Calculated properties

trigonal N3 Ti2 Zr1 [P-3m1] by DFT-LDA (remark: doubtful: it includes the strain energy of another functional's geometry) -> formation energy -2.12 eV per atom
trigonal Ag1 As1 Cl1 In1 [P3m1], under biaxial strain of +1% in the (0001) plane by HSE06@PBE -> computed band gap 0.99 eV
rhombohedral Ge3 Si1 [R-3m], under biaxial strain of +1% in the (0001) plane by GGA-PBE -> strain normal to the (0001) plane -0.337 %
trigonal Cd5 Te6 Zn1 [P31m], under biaxial strain of +1% in the (0001) plane by PBEsol+D3 -> computed band gap 0.63 eV
MoRe3S4Te4 [R3m], -3% biaxial strain in the (0001) plane by GGA-PBE -> volume 21.4 Å³ per atom
Hf1 S2, ultrathin sheet by r2SCAN+rVV10 -> ionization energy 6.71 eV
Na3BrI2 [P-3m1] by MACE-MPA-0 (machine-learned potential) -> volume 32.4 Å³ per atom
Zn3S2Te [I-4m2], -4.5% biaxial strain in the (001) plane, other dimensions held by r2SCAN meta-GGA (remark: without LO-TO splitting) -> highest zone-center phonon 346 cm⁻¹